DFT results

r2SCAN+rVV10 predicts that AgBiBr4 [P2/m] has a formation energy per atom of -0.67 eV/atom.
r2SCAN meta-GGA predicts that intermetallic Co3Ni [Pm-3m, No. 221] has a formation energy per atom of -0.01 eV/atom.